| compound | space group | functional | result |
|---|---|---|---|
| Ho2Cr2C3 | C2/m | r2SCAN | intraband plasma frequency 2.19 eV; root-mean-square Fermi velocity 2.57 ×10⁵ m/s; product of resistivity and mean free path 27.2 ×10⁻¹⁶ Ω m²; lowest Drude plasma frequency 1.56 eV; largest principal value of ωp 3.01 eV; resistivity scaling figure of merit ρλ for the best axis 14.7 ×10⁻¹⁶ Ω m² |
| Cs₂F₄NpO₂ | C2/m, #12 | r2SCAN shifted to the HSE06 gap | photon energy at which the direct absorption coefficient reaches 1 μm⁻¹ 6.48 eV; theoretical excess of the optical onset over the energy gap 2.25 eV; photon energy at which the direct absorption coefficient reaches 10 μm⁻¹ 6.63 eV; linear absorption coefficient (direct transitions, 589 nm) 0.00 per μm; limiting efficiency of a 0.5-micrometre-thick solar cell based on the direct absorption spectrum 0.0 % |
| Ca₃Ga₄Ge₄ (calcium gallium germanide) | C2/m, #12 | r2SCAN | 400–700 nm absorption cross section per volume of a sphere in water in the small-particle limit 11 μm²/μm³; 700–1350 nm absorption cross section per volume of a sphere in water in the small-particle limit 4.9 μm²/μm³ |
| Nb2Co2Au | P4/mbm | r2SCAN | dNN(Nb–Co) 2.50 Å; dNN(Co–Au) 2.73 Å |
| AgO₈P₂Ru | C2/m, #12 | r2SCAN | D(EF) 0.10 per eV per atom |
| K2BaRhO4 | I-4m2 | r2SCAN | density of states effective mass for electrons 6.2 mₑ; electron effective density of states (Nc) at 300 K 3.9e+20 per cm³; ΔE to next CB (same spin) 0.00 eV; effective mass of holes 5.0 mₑ; hole density-of-states effective mass 4.1 mₑ; 300 K effective density of valence-band states NV 2.1e+20 per cm³ |
| SrGdFe4C4 | P4/mmm | r2SCAN | formation energy 0.00 eV/atom |
| Li3Ta3TeO12 | P1 | r2SCAN | Ta 5d PDOS per atom integrated over occupied states 2.3; DOS-weighted average of E − E_VBM over occupied Ta 5d states -3.46 eV; Te 5s PDOS per atom integrated over occupied states 0.7; DOS-weighted average of E − E_VBM over occupied Te 5s states -9.50 eV; Te 5p PDOS per atom integrated over occupied states 1.2; DOS-weighted average of E − E_VBM over occupied Te 5p states -5.59 eV |
| AsRhS | P2₁3, #198 | r2SCAN shifted to the HSE06 gap | refractive index n (λ → ∞) 3.88; high-frequency dielectric constant 15.1; RI at 589 nm 4.87; photon energy at which the direct absorption coefficient reaches 1 μm⁻¹ 2.25 eV; theoretical excess of the optical onset over the energy gap 0.33 eV; photon energy at which the direct absorption coefficient reaches 10 μm⁻¹ 2.42 eV |
| TlYMgBr₆ (thallium yttrium magnesium bromide) | P3̄1c, #163 | r2SCAN+rVV10 | in-plane (ab) electron effective mass 1.2 mₑ; electron m* (∥ c) 2.2 mₑ |
| ClF₆Fe | P2₁, #4 | r2SCAN+U+rVV10 | effective mass of holes in the b direction 7.7 mₑ; mh at 4° to [100] 21 mₑ |
| Rh₄CuIn₃ intermetallic | P4/mmm, #123 | r2SCAN | average partial charge on rhodium by Bader partitioning -0.58 e; average partial charge on copper by Bader partitioning 0.18 e; average partial charge on indium by Bader partitioning 0.71 e |